Calculated properties

| Formula | Method | Remark | 0 K thermochemical threshold energy [eV] |
|---|---|---|---|
| the gas-phase dissociative ionization e⁻ + GeH2Et → GeHEt + H⁺ + 2 e⁻ | r2SCAN-D4//ωB97X-D3(BJ) | not checked against measurements | 16.14 |